## Sc3RhPdPtGa3 in P-6
r2SCAN results
ρλ figure of merit along the worst transport axis: 20.0 ×10⁻¹⁶ Ω m²

## tetragonal SnZnRu in I4/mmm
r2SCAN results
ρλ figure of merit along the worst transport axis: 43.2 ×10⁻¹⁶ Ω m²